Relaxed structures from a DFT study of the reaction SiH4* → SiH3* + H* on Ru(0001) precovered with 11.8 F per nm²

They can include metastable forms and reference structures, such as a clean host or a free molecule. Learned potentials proposed many of the starting structures, and made any amorphous part.

A slab (F12Ru64), relaxed in rev-vdW-DF2 with the first 32 atoms held:
76
Lattice="10.8425 0 0 -5.4212 9.3898 0 0 0 22.5" pbc="T T F"
Ru 0 1.565 6
Ru 2.711 1.565 6
Ru 5.421 1.565 6
Ru 8.132 1.565 6
Ru -1.355 3.912 6
Ru 1.355 3.912 6
Ru 4.066 3.912 6
Ru 6.777 3.912 6
Ru -2.711 6.26 6
Ru 0 6.26 6
Ru 2.711 6.26 6
Ru 5.421 6.26 6
Ru -4.066 8.607 6
Ru -1.355 8.607 6
Ru 1.355 8.607 6
Ru 4.066 8.607 6
Ru 1.355 0.783 8.138
Ru 4.066 0.783 8.138
Ru 6.777 0.783 8.138
Ru 9.487 0.783 8.138
Ru 0 3.13 8.138
Ru 2.711 3.13 8.138
Ru 5.421 3.13 8.138
Ru 8.132 3.13 8.138
Ru -1.355 5.477 8.138
Ru 1.355 5.477 8.138
Ru 4.066 5.477 8.138
Ru 6.777 5.477 8.138
Ru -2.711 7.825 8.138
Ru 0 7.825 8.138
Ru 2.711 7.825 8.138
Ru 5.421 7.825 8.138
Ru 0 1.567 10.256
Ru 2.712 1.561 10.263
Ru 5.412 1.564 10.289
Ru 8.121 1.571 10.269
Ru -1.368 3.917 10.286
Ru 1.347 3.908 10.261
Ru 4.05 3.923 10.268
Ru 6.775 3.917 10.288
Ru -2.708 6.259 10.308
Ru -0.012 6.262 10.271
Ru 2.706 6.274 10.268
Ru 5.431 6.256 10.261
Ru -4.056 8.608 10.285
Ru -1.35 8.606 10.304
Ru 1.339 8.613 10.314
Ru 4.057 8.612 10.261
Ru 1.302 0.818 12.313
Ru 9.484 0.794 12.308
Ru 0.001 3.124 12.299
Ru 2.708 3.112 12.294
Ru 5.388 3.151 12.282
Ru 1.407 5.434 12.303
Ru 4.07 5.49 12.293
Ru 2.778 7.803 12.34
Ru 5.363 7.837 12.29
Ru 4.004 0.812 12.375
Ru 6.778 0.878 12.355
Ru 8.086 3.099 12.353
Ru -1.305 5.521 12.384
Ru 6.746 5.528 12.371
Ru -0.037 7.727 12.375
Ru -2.752 7.847 12.378
F 1.322 8.658 13.797
F 3.803 2.372 13.947
F -1.388 3.888 13.86
F 5.357 4.75 13.919
F 6.935 2.262 13.978
F -0.794 6.654 14.037
F -3.64 6.764 14.003
F 4.104 7.328 13.968
F -1.885 9.013 13.982
F 9.358 0.806 14.2
F 1.238 1.066 14.2
F 1.609 5.321 14.204
